Formula & System & Method & Remark & ⁹¹Zr quadrupole coupling constant C_Q [MHz] \\
\hline
monoclinic ZrO2 & La–vacancy defect pair (LaZr–VO), charge -2, spin 1/2, on the O site with 3 Zr at a mean 2.09 Å, about C1 symmetry, nucleus: Zr with 6 O at 2.16 to 2.46 Å, with the most spin & PBEsol on HSE06 geometries & not checked against measurements & -36.3 \\